We ran PBEsol on the (110) surface of ZrTaC2 in P4/mmm (9.2 Å film) and found that its electronic DOS in a window of about ±0.2 eV centered on the Fermi energy is 0.229 states/eV per atom.
We ran LDA on a 2D sheet of In1 Se4 V1 in Pmn2$_1$, No. 31 (2 monolayers) and found that its electronic DOS in a window of about ±0.2 eV centered on the Fermi energy is 0.515 states/eV per atom.
When the (10$\bar{1}$0) hcp La surface (film 15.9 angstroms in thickness) is calculated with r2SCAN (remark: doubtful: the k-mesh, or the interpolation on it, may be too coarse), the electronic DOS in a window of about ±0.2 eV centered on the Fermi energy is 1.630 states/eV per atom.
We ran PBEsol on the (111) surface of NiSi2 in Fm-3m (12.4 Å film) and found that its electronic DOS in a window of about ±0.2 eV centered on the Fermi energy is 0.304 states/eV per atom.